Computed values

## amorphous InGaZnO4 of low density (4.75 g/cm³), O atom (bonded to 2 Ga and 1 Zn; 3.84 Å from the defect) at an O vacancy holding one H (charge +1; as H on metal; the missing O was bonded to 1 In, 1 Ga and 1 Zn; nearest metals Zn at 1.8 Å, Ga at 2.2 Å, In at 2.2 Å, Ga at 3.2 Å and Zn at 3.7 Å)
DFT-r2SCAN results
remark: such values missed their lab check; a learned potential made the glass
quadrupole coupling C_Q of ¹⁷O: 5.21 MHz
field-gradient asymmetry η: 0.26